compound & space group & case & method & remark & result \\
\hline
VN(100)/ML α-In2Se3 (tetrahedral In down) & - & - & r²SCAN+rVV10 with HSE06 band edges & this method failed a lab check: a barrier's change between two contacts, against spectra & electron barrier 0.0471 eV; hole barrier 1.49 eV \\
cubic Cs(110)/trigonal MgBr2(0001) & - & - & r²SCAN+rVV10 with HSE06 band edges & this method failed a lab check: a barrier's change between two metals on one substrate & electron barrier -0.261 eV; hole barrier 5.72 eV \\
film of orthorhombic Sr3Sn2O7(100) on cubic C(100) & - & - & r²SCAN+rVV10 & - & shortest distance across 1.28 Å \\
Pb/W metal–metal heterointerface & - & - & r2SCAN & - & interface energy 1.84 J/m²; work of separation 2.01 J/m² \\
Re gate on Al2O3 & - & - & r2SCAN & a learned potential made the glass; this method failed a lab check: effective work function on HfO₂ & effective work function 4.35 eV \\
film of cubic TiC(100) on cubic FeSi(100) & - & - & r²SCAN+rVV10 & this method failed a lab check: work of separation & work of separation 3.91 J/m² \\
cubic BN(110)/monoclinic SrNb2O6(010) junction & - & - & r²SCAN+rVV10 with HSE06 band edges & - & valence offset (film less substrate) 1.62 eV; conduction offset (film less substrate) 2.90 eV \\
hexagonal K3Sb(0001)/tetragonal CaCrO4(110) junction & - & - & r²SCAN+rVV10 with HSE06 band edges & - & valence offset (film less substrate) 2.99 eV; conduction offset (film less substrate) 0.300 eV \\
Ge–In0.0625Ga0.9375P0.3125Sb0.6875 heterointerface on In0.75Al0.25P(110) & - & - & HSE06 + spin-orbit coupling & - & hole barrier from the first layer into the second 0.0548 eV; computed first layer's gap 0.250 eV; computed second layer's gap 0.771 eV \\
PbHg3CdZn4Sn3O16 & P2 & (110) surface & r2SCAN & - & surface energy 0.75 J/m2 \\
film of cubic BaF2(110) on cubic K2S(110), fit 2 & - & - & r²SCAN+rVV10 & - & work of separation 0.414 J/m²; shortest distance across 2.58 Å; interface dipole -0.961 eV \\
cubic LiCl(100)/cubic ZnTe(110) junction & - & - & r²SCAN+rVV10 with HSE06 band edges & - & valence offset (film less substrate) -2.44 eV; conduction offset (film less substrate) 3.42 eV \\